Sr5Pt2In [I4/mcm, tetragonal] by r²SCAN → spectral extent of optical hyperbolicity 0.00 eV, ⟨ε2^inter⟩ (800–2500 nm) 26
Rb2CaZrSe4 [P2/m] by r²SCAN+rVV10 → VB1–VB2 splitting 0.14 eV
RbCuCdS2 [Cmme] by HSE → computed Eg 3.07 eV
RaMg2OsH8 [P4_2/mmc, tetragonal] by r²SCAN shifted to the HSE06 gap → n(0) 2.03, high-frequency dielectric constant 4.14, index of refraction n for 589 nm light 2.09, Δn(λ → ∞) 0.042, birefringence Δn at 589 nm 0.050, Vd 27
Ni4AgZn5 [P4/mmm, tetragonal] by r²SCAN → Im ε_inter at ħω = 3 eV 8.2, Im ε_inter at ħω = 5 eV 7.0
Ti2FeRu2Rh3B2 [Pbam] by r²SCAN → 4d-projected electron count per Rh site in the occupied bands 8.2, barycentre of the filled part of the Rh 4d band referenced to the Fermi energy -3.59 eV, 2p-projected electron count per B site in the occupied bands 2.5, barycentre of the filled part of the B 2p band referenced to the Fermi energy -4.72 eV
AgGaGeS4 [P1] by r²SCAN → volume per atom 23.0 Å^3/atom
C2H10Li2N2O8S2 [C2/c, monoclinic] by r²SCAN+rVV10 → conduction-band effective mass along b 0.63 m₀, electron effective mass at 2° from the c axis 0.87 m₀, effective electron mass at 2° to the a* axis 2.8 m₀
Na4ScIn3S8 [R-3m, rhombohedral] by r²SCAN → computed Eg 2.08 eV
CsK2In3F12 [R-3m] by r²SCAN → Eg (r2SCAN, no SOC) 5.36 eV
TiP-type HfAs [P63/mmc] by r²SCAN → ρ × λ (worst axis) 40.9 ×10⁻¹⁶ Ω m²
Ca(N2H4)2(BH4)2 [C2/m] by r²SCAN+rVV10 → effective hole mass along a direction tilted 22° from the c axis 2.2 m₀, hole eff. mass (b direction) 2.7 m₀, hole mass 14° off [101] 6.2 m₀
Cs2In7Bi [P-4m2, tetragonal] by r²SCAN → bare intraband plasma frequency ħω_p 3.50 eV, smallest eigenvalue of the unscreened plasma frequency tensor 1.33 eV, energy of the lowest-lying plasmon 9.22 eV, localized surface plasmon resonance quality factor −ε1/ε2 at 633 nm 0.15, solar absorptance αs (opaque) 43 %, T_lum (film thickness 10 nm) 28 %
MgPd4PtAs [P4/mmm] by r²SCAN → ratio of absorption cross-section to particle volume for a small sphere suspended in water at wavelengths of 400 to 700 nm 16 μm²/μm³, ratio of absorption cross-section to particle volume for a small sphere suspended in water at wavelengths of 700 to 1350 nm 3.8 μm²/μm³
La2RhPtIn4 [Amm2] by r²SCAN → 5d-projected electron count per Pt site in the occupied bands 8.9, barycentre of the filled part of the Pt 5d band referenced to the Fermi energy -3.52 eV, 5s-projected electron count per In site in the occupied bands 1.1, barycentre of the filled part of the In 5s band referenced to the Fermi energy -6.03 eV, 5p-projected electron count per In site in the occupied bands 2.0, barycentre of the filled part of the In 5p band referenced to the Fermi energy -2.84 eV
C4H2O4N2 [P2_1/c, monoclinic] by r²SCAN+rVV10 → Pugh ratio (K/G) 1.79, vl 4.62 km/s, transverse wave speed cT 2.61 km/s, average speed of sound 2.90 km/s, Debye temperature 409 K, minimum lattice thermal conductivity 1.2 W/mK
Mn2SnS4 [Fd-3m, cubic] by HSE → computed Eg 0.59 eV
C4H7O2N [P21] by r²SCAN+rVV10 → Pugh ratio (K/G) 3.06, vl 3.85 km/s, transverse wave speed cT 1.83 km/s, average speed of sound 2.06 km/s, Debye temperature 305 K, minimum lattice thermal conductivity 1.0 W/mK
La2RuPd3Ge4 [P-4m2] by r²SCAN → plasma frequency ωp 3.95 eV, root mean square (RMS) electron velocity on the Fermi surface 5.31 ×10⁵ m/s, electrical resistivity times electron MFP 17.4 ×10⁻¹⁶ Ω m², minimum plasma energy ħω_p 1.61 eV, maximum plasma frequency 4.70 eV, figure of merit ρλ along the optimal transport axis 12.3 ×10⁻¹⁶ Ω m²
AuAsOSe [P2_1, monoclinic] by r²SCAN + spin-orbit coupling → Eg (r2SCAN+SOC) 1.87 eV
CaLa2Au6 [P6/mmm, hexagonal] by r²SCAN → volume per atom 23.9 Å^3/atom
Y4Te3 [I-43d, cubic] by r²SCAN+rVV10 → plasma frequency ωp 1.01 eV, root mean square (RMS) electron velocity on the Fermi surface 2.14 ×10⁵ m/s, electrical resistivity times electron MFP 110 ×10⁻¹⁶ Ω m²
filled skutterudite CaRu4As12 by r²SCAN → ΔEf -0.45 eV/atom
Cs2MgMnCl6 [Fm-3m] by HSE → computed Eg^dir 5.13 eV
LaNiGeSi2 [I4mm] by r²SCAN → principal component of the electric field gradient at the lanthanum site 1.04 ×10²¹ V/m², lanthanum electric field gradient (EFG) asymmetry parameter 0.00, La NQCC (absolute value) 5.20 MHz, maximum lanthanum nuclear quadrupole resonance (NQR) frequency 1.11 MHz, principal component of the electric field gradient at the nickel site -0.61 ×10²¹ V/m², nickel electric field gradient (EFG) asymmetry parameter 0.00
CrPaSe4 [C2/c, monoclinic] by r²SCAN → mean Bader charge on chromium atoms 1.27 e, mean Bader charge on protactinium atoms 2.16 e, mean Bader charge on selenium atoms -0.86 e
KLaZrO4 [P-42_1m, tetragonal] by r²SCAN → 4d-projected electron count per Zr site in the occupied bands 1.9, mean energy of the filled zirconium 4d states measured from the valence band edge -2.40 eV, 2p-projected electron count per O site in the occupied bands 4.9, mean energy of the filled oxygen 2p states measured from the valence band edge -1.36 eV
Sr2Cu3AgSn4 [P-4m2] by r²SCAN → Sr 4d PDOS at EF (states/eV/Sr atom) 0.35, Cu 3d PDOS at EF (states/eV/Cu atom) 0.12, Ag 4d PDOS at EF (states/eV/Ag atom) 0.082, Sn 5s PDOS at EF (states/eV/Sn atom) 0.065, Sn 5p PDOS at EF (states/eV/Sn atom) 0.51
Cs2LiInAs2 [Ibam, orthorhombic] by r²SCAN+rVV10 → n-type DOS effective mass 0.68 m₀, Nc at room temperature 1.4e+19 per cm³, spacing of the two lowest CBs 0.17 eV, hole effective mass mh* 0.82 m₀, density of states effective mass of holes 1.0 m₀, effective density of states at the valence band edge at room temperature 2.5e+19 per cm³
Mn5Te8 [P-3m1, trigonal] by r²SCAN+rVV10 → absolute local spin moment on Mn including SOC 4.00 μB, absolute local spin moment on Te including SOC 0.14 μB, total spin mag. moment incl. SO coupling 19.22 μB per formula unit
Ba3Au8 [Immm, orthorhombic] by r²SCAN → shortest Au–Au bond length 2.71 Å, first-neighbor distance r(Ba–Au) 3.44 Å
Ba4PdTaO8 [Cmmm] by r²SCAN → 5p-projected electron count per Ba site in the occupied bands 5.9, mean energy of the filled barium 5p states measured from the valence band edge -11.78 eV, 4d-projected electron count per Pd site in the occupied bands 8.2, mean energy of the filled palladium 4d states measured from the valence band edge -3.28 eV, 5d-projected electron count per Ta site in the occupied bands 2.4, mean energy of the filled tantalum 5d states measured from the valence band edge -4.46 eV